Q: What does r²SCAN give for S2Sc5Se3SiY [Cm]?
A: The mean distance from Y to its 6 nearest neighbours is 2.795 Å and the mean distance from Sc to its 6 nearest neighbours is 2.718 Å.